DFT results

interstitial C near the interface of SiO2 on the polar faces of 4H-SiC (model 3), 0.6 Å into the amorphous SiO2 from interface 2, the C face, (000-1), of 4H-SiC against SiO2, bonded to 1 C + 1 O at charge +2, bonded to 1 C + 1 H + 2 Si at charge -2 by TASK (remark: one site in one model; includes a wider rearrangement of the stack; the defect moves or rebonds away from this site; not converged with the cell's size; the same calculation in HSE06 missed its lab check) → defect level (+2/+1) above E_V of 4H-SiC 0.38 eV, defect level (+1/0) above E_V of 4H-SiC 0.81 eV
interstitial O near the interface of Al2O3 on 4H-SiC(0001), 0.4 Å into the amorphous Al2O3 from interface 2, the C face, (000-1), of 4H-SiC against Al2O3, bonded to 1 C + 2 Si at charge +2, bonded to 1 Al + 1 C at charge -2 by HISS (remark: one site in one model; includes a wider rearrangement of the stack; involves a charge that breaks a bond of the interface's own; not converged with the cell's size; the same calculation in HSE06 missed its lab check) → defect level (0/-2) above E_V of 4H-SiC 1.40 eV